DFT results

| formula | space group | case | theory | remark | result |
|---|---|---|---|---|---|
| 1T-PtSe2 monolayer, free-standing, with adjacent upper-face and lower-face Se vacancies at minimum separation and one Al atom | - | - | rev-vdW-DF2 on r2SCAN+rVV10 geometries | the same calculation in r2SCAN+rVV10 missed its lab check | binding energy at the most stable site, relative to the free atom (positive = bound) 4.60 eV; ETS − E_free atom for penetration through the sheet -3.83 eV; energy of the most strongly bound site measured from the adatom state on the pristine sheet -2.72 eV; energy relative to an adatom on the pristine sheet at the transition state for passing through -1.95 eV |
| the gas-phase dissociative electron attachment e⁻ + ZrMe2 → ZrMe + CH3⁻ | - | - | PBE0-D3(BJ)//ωB97X-D3(BJ) | not checked against measurements; a ground state's spin is unsure | thermochemical reaction threshold ΔE(0 K) 3.14 eV |
| reaction PhEt* → cyclo[C(CHCH3)CHCHCHCHCH]* + H* on Mo(110) | - | PhEt: ethylbenzene | rev-vdW-DF2 | this method missed its lab check | energy barrier for the surface reaction from the adsorbed initial state 0.19 eV; apparent activation energy relative to the gas-phase reactant -2.45 eV |
| a-HfO2 with a surface OH coverage of 6.7 per nm² | - | HfI4 adsorbed on a full inhibitor layer of acetylacetone (enol) (bound by Hacac + OH* → C5H7O2* + H2O; 3.3 per nm²), less one molecule per cell,, in-plane cell area 1.19 nm², pressure of the gas 10 Pa | transition-state theory on optB88-vdW//r2SCAN+rVV10 | not checked against measurements; one patch of a glass that a learned potential made; with estimated vibrations | log10(equilibrium coverage) of the molecularly adsorbed species at 250 °C, as a fraction of sites and with reactions neglected -1.9 |
| C out-diffusion at the Rh(111) surface | - | C_sub → C_ads at 1.8 atoms nm⁻², minimum-energy sites, subsurface site taken within the first 2.15 Å | r2SCAN+rVV10 + harmonic transition-state theory on rescaled rev-vdW-DF2 geometries and vibrations | the slab may have a lower magnetic state | log₁₀ k (T = 200 °C, k in s⁻¹) 4.6; log₁₀ k (T = 300 °C, k in s⁻¹) 6.0; log₁₀ k (T = 400 °C, k in s⁻¹) 7.1 |
| beta-Si3N4 | P63/m | Br on N's site, on the 2c site with 3 Si neighbours at a mean 1.73 Å | DFT-r2SCAN | - | unpaired-spin count for q = +2 0.0; unpaired-spin count for q = +1 1; unpaired-spin count for q = 0 0.0; m_loc(Br), q = +1, PAW-sphere projection 0.00 Bohr magnetons |
| OH-terminated amorphous InGaZnO4 (6.9 OH/nm²) | - | reaction O-H* + O-WF5* → (O)2WF4* + HF (later ligand exchange; following O-H* + WF6 → O-WF5* + HF; the grafted W is bonded to one O and one OH of the surface), A = 1.16 nm² per surface cell | r2SCAN+rVV10 | one patch of a glass that a learned potential made | zero-point vibrational energy correction to the barrier height -0.11 eV; zero-point energy correction to the reaction energy to the separated products -0.13 eV |
| In2O3 in the amorphous state | - | O atom (bonded to 3 In; 3.13 Å from the defect) at interstitial H (charge -1; as a hydroxyl; nearest metals In at 2.6 Å, In at 2.7 Å, In at 2.8 Å, In at 2.9 Å and In at 3.0 Å) | HSE06 on r2SCAN geometries | such values missed their lab check; a learned potential made the glass; metals trap two of the electrons, and in HSE06 such forms are almost never as stable as charge +1; includes a lasting rearrangement of the glass | nuclear quadrupole coupling constant C_Q of ¹⁷O 4.23 MHz |
| clean Ge(111)-2x2, adatom model | - | reaction BH3(g) → BH2* + H* (dissociative adsorption; BH2 goes to the Ge rest atom and H to the Ge adatom) at an adatom and the nearest rest atom (bare Ge and bare Ge), A = 1.66 nm² per surface cell | rev-vdW-DF2//r2SCAN+rVV10 | not checked against measurements; other bonds change too | reaction energy ΔE, separated reactants → product -0.34 eV |
| rearranged form of fluorinated β-Ga2O3(010), with terminal F and bridging F, after replacing 2.2 O per nm² by 2 F each | - | reaction O(surface) + F2(g) → 2 F(surface) + 1/2 O2(g), 1.37 nm² cell | HSE06//r2SCAN+rVV10 | not checked against measurements; a rebuilt layer, which a real surface needn't reach | average ΔE of reaction over the coverage range from zero to the present coverage -3.99 eV |
| gaseous WO2(OH)2 | - | name: dihydroxodioxotungsten | binary-encounter-Bethe (BEB) theory on Hartree-Fock orbitals with an ωB97M-V threshold | not checked against measurements; Hartree-Fock's electronic state may differ from DFT's | total EI cross section (100 eV) 9.47 Å²; total EI cross section (200 eV) 8.32 Å²; total EI cross section (500 eV) 5.29 Å²; total EI cross section (1000 eV) 3.31 Å² |
| a shorted capacitor of tetragonal (P4mm) BaTiO3 (001) between Rh-ended RhAl(001) electrodes | - | 17 cation planes thick, ending in TiO2, CsCl-type RhAl strained to fit the film, abrupt single-domain model | PBEsol on r2SCAN+rVV10 geometries | not checked against measurements; the electrode is strained by up to 5.7%; carriers spilled into the film in r2SCAN+rVV10, so barriers and fields reflect a pinned band edge, not the interface | E⊥ in the film (normal to the film plane, negative if opposing P) -1.4 MV/cm |
| gas-phase dissociative electron attachment e⁻ + BMe2(AsH3) → BMe(AsH3) + CH3⁻ | - | - | r2SCAN-D4//ωB97X-D3(BJ) | not checked against measurements; a ground state's spin is unsure; the neutral has a lower form | thermochemical reaction threshold ΔE(0 K) 3.93 eV |
| gas-phase dissociative electron attachment e⁻ + GaCl3(PMe3) → GaCl2(PMe3) + Cl⁻ | - | - | r2SCAN-D4//ωB97X-D3(BJ) | not checked against measurements | thermochemical reaction threshold ΔE(0 K) 0.85 eV |
| a-Al2O3 with a surface OH coverage of 7.2 per nm² | - | reaction [CHO2]* + Mo(CO)6 → [CHO2]Mo(CO)5* + CO at a full inhibitor layer of HCOOH (bound by HCOOH + OH* → CHO2* + H2O; 4.5 per nm²), less one molecule per cell,, in-plane cell area 1.11 nm², pressure of the gas 10 Pa | transition-state theory on rev-vdW-DF2//r2SCAN+rVV10 | not checked against measurements; an unconfirmed saddle; one patch of a glass that a learned potential made; the slab has a lower form; with estimated vibrations | log10 of the net turnover frequency in s⁻¹ at 150 °C, neglecting competing reactions -11.1; log10 of the net turnover frequency in s⁻¹ at 250 °C, neglecting competing reactions -9.0; log10 of the net turnover frequency in s⁻¹ at 350 °C, neglecting competing reactions -7.6 |
| rutile TiO2 | - | (101) film strained 50% of the way to the lattice of SnO2, space group P1, the ideal rutile cell's axes, single domain at 0 K and fixed strain | DFT (LDA) | the same calculation in r2SCAN+rVV10 missed its lab check; its symmetry isn't settled; undoped rutile TiO2 comes out much too soft | min. principal dielectric constant (static) 154; principal static dielectric constant ε2 (ε1 ≤ ε2 ≤ ε3) 218; highest principal value of the static permittivity tensor 900 |
| cubic diamond (C) | - | tungsten at a substitutional site (WC), lowest formation energy configuration for each q | DFT-HSE06 | - | hydrostatic strain-induced shift in formation energy for charge state q = +1 at ΔV/V = -1.5%, with EF at the valence band maximum 663 meV; hydrostatic strain-induced shift in formation energy for charge state q = +1 at ΔV/V = +1.5%, with EF at the valence band maximum -646 meV; formation energy shift for q = +1 at EF = EV under -2% in-plane biaxial strain on (001), energetically preferred orientation 1454 meV; formation energy shift for q = +1 at EF = EV under +2% in-plane biaxial strain on (001), energetically preferred orientation -1392 meV; ΔE_form (-1% strain, uniaxial stress ∥ [110], q = +1, EF at VBM, most stable orientation) 338 meV; ΔE_form (+1% strain, uniaxial stress ∥ [110], q = +1, EF at VBM, most stable orientation) -347 meV |
| SiH(CH3)3* fragmentation step giving SiH(CH3)2* + CH3* on an W(110) slab | - | - | harmonic transition-state theory on optB88-vdW//rev-vdW-DF2 | the same calculation in rev-vdW-DF2 missed its lab check on barriers; the path may rise further; it probably has a faster way to split; only an estimate, as no saddle converged; a reactant or product has no intact minimum | 300 °C reverse rate constant per site at unit coverages, log10(k/s⁻¹) 3.8 |
| neodymium-doped HfO2, monoclinic P21/c polymorph, 12.5% cation-site substitution, 3.12% of O sites vacant as compensation | - | zero stress, one Hf28Nd4O62 special quasirandom structure (SQS) | HSE06 on r2SCAN+rVV10 geometries | not checked against measurements; the polar phase is strongly distorted; 4f levels left out | highest occupied state relative to that of the ferroelectric Pca2_1 phase (anion alignment) -0.08 eV; E_CBM − E_CBM(polar Pca21 phase), aligned at the anions -0.37 eV |
| gaseous AlMe2(OH2) | - | name: aquadimethylaluminium | ωB97X-D3(BJ) | - | aluminum–carbon distance (centre to ligand) 1.984 Å; d(Al–O) 2.089 Å; bond angle ∠(C–Al–C) 118 deg; smallest C–Al–O bond angle 94 deg; θ_max(C–Al–O) 100 deg |
| Ce-doped polar orthorhombic Hf0.5Zr0.5O2 (Pca2₁) with Ce on 6.25% of cation sites | - | lattice-matched to the polar phase's (001) plane under -3% biaxial strain, own minimum-energy orientation, cation disorder from a single Hf15Zr15Ce2O64 SQS | DFT-PBEsol | not checked against measurements | total energy relative to the ferroelectric orthorhombic (Pca2_1) film -60.1 meV per formula unit |
| Ce-doped polar orthorhombic ZrO2 (Pca2₁) with Ce on 6.25% of cation sites | - | σ = 0, one Zr30Ce2O64 SQS supercell, coherent polarization reversal with polar/spacer layer exchange | DFT-PBEsol | the same calculation in r2SCAN+rVV10 missed its lab check; real films switch at far lower fields | intrinsic coercive field from max. dE/dP along the path, forward switching 8.5 MV/cm; intrinsic coercive field for backward switching, from the steepest slope of the energy path 8.5 MV/cm |
| clean TiN (100) facet | - | reaction HBpin → B(pin)* + H* (HBpin = pinacolborane), A = 1.16 nm² per cell | rev-vdW-DF2//r2SCAN+rVV10 | not checked against measurements | reaction energy before product desorption, relative to the separated reactants -0.55 eV |
| gaseous CoOCl⁺ | - | quartet, cation of: chlorooxocobalt | ωB97M-V//ωB97X-D3(BJ) | a ground state's spin is unsure | electronic energy of the sextet state with respect to the quartet state 0.06 eV |